We ran r²SCAN+rVV10 on the reaction Ru(chd)(CO)3 → Ru(chd)(CO)2* + CO (Ru(chd)(CO)3 = tricarbonyl(1,3-cyclohexadiene)ruthenium) at a full inhibitor layer of bis(dimethylamino)dimethylsilane (bound by SiMe2(NMe2)2 + H* → SiC4H12N* + C2H7N; 2.1 per nm²), less one molecule per cell, on amorphous SiO2 with 4.1 OH per nm² (1.45 nm² cell) (remark: one patch of a glass that a learned potential made; the reference layer relaxed to a lower form; the slab has a lower form) and found that its d_TS(Ru–O), reacting atoms is 3.10 Å and its d_TS(Ru–C), reacting atoms is 3.37 Å.